Computed values

At the GGA-PBEsol level, Li2GeSSe2 [Imm2] shows a calculated min. direct gap of 0.336 eV.